Q: What does DFT (PBEsol) give for monoclinic Y6ScAlN8 [P2/m, #10] (+1% uniaxial strain parallel to [100])?
A: The lattice constant a is 5.873 Å, the lattice constant b is 3.330 Å, the lattice constant c is 11.01 Å, the density is 5.612 g/cm³, the mean distance to the nearest neighbour is 2.335 Å and the shortest distance from Sc to its first shell of neighbours is 2.273 Å.

Q: What does r2SCAN meta-GGA give for monoclinic ordered Ge0.25Si0.75O2 [C2, #5]?
A: The theoretical band gap is 5.31 eV.